DFT results

r2SCAN meta-GGA run on ScAsSe (Pnma) finished: calculated band-gap energy = 0.19 eV
BEEF-vdW run on trigonal Cd8SSe3Te4 (P3m1), P substitutional on Se (P_{Se}) (site 2 of 3), 1 in 9 finished: calculated largest Eg near the Fermi energy = 0.207 eV, calculated E_LUMO − E_HOMO = 0.000 eV
MS0 run on Ti5Nb (Amm2), (010) surface, 9.8 Å film (remark: doubtful: it includes the strain energy of another functional's geometry) finished: surface energy per unit area = 1.99 J/m²
r2SCAN meta-GGA run on monoclinic Sc3In3Ga2N8 (C2/m), P substitutional on N (P_{N}) (site 5 of 5), 1 in 24 finished: unit-cell parameter a = 10.10 angstrom, cell parameter along the b axis = 4.586 angstrom, lattice parameter c = 9.051 angstrom, ⟨dNN⟩ (dopant site, 6-fold coordination) = 2.446 angstrom, ΔV/V (per-atom volumes) = 2.787 %
DFT (PBEsol) run on Zr3Nb3Sn2Pb (P-62m) finished: calculated band-gap energy = 0.00 eV
r2SCAN meta-GGA run on HfTa2WC4 (Cm) finished: ρ = 14.33 g cm⁻³, mean nearest-neighbour distance = 2.209 angstrom, unit-cell parameter a = 10.48 angstrom, cell parameter along the b axis = 3.161 angstrom, lattice parameter c = 5.490 angstrom, β (conventional cell) = 100.1 °
HSEsol run on tetragonal La3CoBi (I4/mcm) finished: electronic density of states near the Fermi level (within about 0.4 eV) = 0.483 states/eV per atom
HSE06 hybrid DFT run on tetragonal Y2HfIr3 (P4/mmm), Ag substitutional on Ir (Ag_{Ir}) (12-fold site), 1 in 27 finished: energy of substitution = 1.33 eV
HSE06 hybrid DFT run on TaWAu, (100) surface slab, about 8 Å thick, with Ag for the outermost Au finished: vacuum work function = 4.07 eV
PET-OMat-S (machine-learned potential) run on monoclinic Y6ZnTe3S2 (C2/m), P substitutional on Te (P_{Te}) (site 1 of 2), 1 in 9 finished: energy of substitution = -0.31 eV
PET-OMat-S (machine-learned potential) run on trigonal Co5NiCu4 (P3m1) finished: elastic stiffness coefficient c44 = 53.46 GPa, νH = 0.316
LAK run on rhombohedral Zr3N2 (R-3c), neutral Zr interstitial (Zr_{i}), 30-atom cell finished: electronic density of states near the Fermi level (within about 0.4 eV) = 0.452 states/eV per atom
DFT (PBEsol) run on Au4Ag5In, (100) surface slab, about 7 Å thick (on the ordered crystal's own axes), with Cu for the outermost Ag finished: mean nearest-neighbour distance = 2.659 angstrom, thickness excluding van der Waals radii = 5.461 angstrom, distance from a substituent to the closest unsubstituted atom of the slab = 2.570 angstrom
r²SCAN+D3(BJ) run on monoclinic K2TeSe3 (P21/c), Sb substitutional on Se (Sb_{Se}) (site 3 of 3), 1 in 12 finished: net μ_spin per cell = 1 μ_B, maximum local spin moment = 0.137 μ_B
HSE06 hybrid DFT run on La5Sb3Br (P63/mcm), neutral La vacancy (8-fold site), 36-atom cell finished: electronic density of states near the Fermi level (within about 0.4 eV) = 0.566 states/eV per atom
DFT (PBEsol) run on α′-Ag3In (Pm-3m), Cr substitutional on Ag (Cr_{Ag}), 1 in 24 (remark: doubtful) finished: electronic density of states near the Fermi level (within about 0.4 eV) = 0.339 states/eV per atom, net μ_spin per cell = 3.505 μ_B